DFT results

r2SCAN predicts that monoclinic MnIr₂Se₄ (P2/m, no. 10) has a shear modulus of elasticity of 45 GPa and a Young modulus of 119 GPa.
r2SCAN+rVV10 predicts that the (001) surface of Sc2Al5Si (P4/mmm) has a γ_surf of 1.24 J/m^2.
HSE06 predicts that orthorhombic Tl₂GeTa₂O₄(BO₄)(AsO₄) (P2₁2₁2₁, no. 19) has a calculated Eg^dir of 5.21 eV and a calculated band gap with SOC of 5.08 eV.
r2SCAN predicts that V2MnOs (Fm-3m) has a heat of formation of -0.31 eV atom⁻¹.
strained cells' stresses (r2SCAN+rVV10) gives PdAu2SiSe4 (Ibam) (temperature: 900, bands: hse06, carriers: holes, doping: 19) a longitudinal modulus used as AMSET input of 43 GPa.
HSE06 gives monoclinic K₃Na₃Sc₂In₄O₁₂ (C2/m, no. 12) a calculated Eg^dir of 4.25 eV.
r2SCAN predicts that Hf4CN3 (P63mc) has a shear modulus of elasticity of 187 GPa and a Young modulus of 455 GPa.
r2SCAN predicts that rhombohedral MgPtF₆ (R-3, no. 148) has a shear modulus of elasticity of 30 GPa and a Young modulus of 71 GPa.
the free ion's multiplets predicts that fluorite-type praseodymium dihydride has a free-ion μ_eff of the f ion at room temperature of 3.6 μB.
r2SCAN gives Ti6Fe15Si7 (R-3) a density of 7.02 g/cm³, a signed distance to the hull of all other phases (positive above) of 32 meV atom⁻¹, a cohesive energy of 5.12 eV atom⁻¹ and a total DOS at the Fermi energy of 0.34 per eV per atom.
TASK gives MgSi2C2 (P-6m2) a calculated min. direct gap minus Eg (TASK mGGA) of 1.98 eV.
r2SCAN gives Zr4AlC4O (I4/m) a calculated band gap of 0.00 eV.